DFT results

compound & space group & system & method & remark & result \\
\hline
tetragonal Ga$_4$Nb$_2$Ti & No. 139 & neutral $\mathrm{V_{Ti}}$ defect, 28-atom supercell & r2SCAN & - & electronic density of states near the Fermi level (within about 0.4 eV) 0.431 states/eV per atom \\
cubic InAu$_4$Sr & No. 216 & $\mathrm{K_{Sr}}$ defect, 25% K-doped & BEEF-vdW & - & electronic density of states near the Fermi level (within about 0.4 eV) 0.497 states/eV per atom \\
tetragonal Al$_3$Pd$_{12}$Nb & No. 123 & $\mathrm{Zn_{Pd}}$ defect (site 2 of 5), 8.33% Zn-doped & WC & - & electronic density of states near the Fermi level (within about 0.4 eV) 0.241 states/eV per atom \\
CaCoTeO6 & P312 & neutral Li interstitial, 27-atom cell & r2SCAN+rVV10 & doubtful: the run may have ended in a false, metastable or unconverged electronic or spin state & electronic density of states near the Fermi level (within about 0.4 eV) 0.370 states/eV per atom; spin polarization near the Fermi level -81.53 %; largest local spin magnetic moment μ$_{spin}$ 0.565 Bohr magnetons \\
rhombohedral Rh$_3$Ti$_4$ & No. 148 & neutral $\mathrm{Ti_{Rh}}$ defect, 28-atom supercell & TM & - & electronic density of states near the Fermi level (within about 0.4 eV) 1.024 states/eV per atom \\
cubic Pd$_2$P & No. 225 & $\mathrm{Zn_{Pd}}$ defect, 1-in-16 replacement & r2SCAN & - & electronic density of states near the Fermi level (within about 0.4 eV) 0.560 states/eV per atom \\
tetragonal WRb$_2$ClBr$_5$ & No. 107 & - & r2SCAN+SOC & - & electronic density of states near the Fermi level (within about 0.4 eV) 0.658 states/eV per atom \\
Hf3Ti2Ge3 & P63/mcm & neutral Ti vacancy, 32-atom cell & LAK & - & electronic density of states near the Fermi level (within about 0.4 eV) 0.535 states/eV per atom \\
tetragonal AlCuRh$_2$ & No. 123 & neutral $\mathrm{Al_{Rh}}$ defect, 32-atom supercell & r2SCAN+SOC & - & electronic density of states near the Fermi level (within about 0.4 eV) 0.662 states/eV per atom \\
ε-Al$_8$Fe$_5$ & - & $\mathrm{Zn_{Fe}}$ defect (13-fold site), 1-in-10 replacement & r2SCAN & - & electronic density of states near the Fermi level (within about 0.4 eV) 0.390 states/eV per atom; spin polarization near the Fermi level -25.12 %; M$_{tot}$ per cell 13.79 Bohr magnetons; largest local spin magnetic moment μ$_{spin}$ 2.279 Bohr magnetons \\
tetragonal Ga$_2$Ti$_6$N & No. 123 & neutral $\mathrm{V_{N}}$ defect, 36-atom supercell & r2SCAN & - & electronic density of states near the Fermi level (within about 0.4 eV) 1.014 states/eV per atom \\
hexagonal Nb$_5$ZrN$_6$ & No. 187 & neutral $\mathrm{V_{Zr}}$ defect, 48-atom supercell & PBEsol & - & electronic density of states near the Fermi level (within about 0.4 eV) 0.261 states/eV per atom \\
tetragonal Al$_5$Rh$_4$Ir & No. 123 & neutral $\mathrm{H_{i}}$ defect, 40-atom supercell & PBEsol & - & electronic density of states near the Fermi level (within about 0.4 eV) 0.351 states/eV per atom \\
monoclinic NbTi$_3$Ge$_5$Si$_3$ & No. 3 & $\mathrm{Cu_{Ge}}$ defect (next to 4 Ge, 1 Nb, 5 Si and 4 Ti), 1-in-15 replacement & optB88-vdW & - & electronic density of states near the Fermi level (within about 0.4 eV) 0.396 states/eV per atom \\
BaPdZnSb2 & Cmme & Bi substituting for Sb (4-fold site), 1 in 12 & WC & - & electronic density of states near the Fermi level (within about 0.4 eV) 0.293 states/eV per atom \\
trigonal PdZrTe$_4$ & No. 164 & neutral $\mathrm{V_{Pd}}$ defect, 24-atom supercell & LDA & - & electronic density of states near the Fermi level (within about 0.4 eV) 0.572 states/eV per atom \\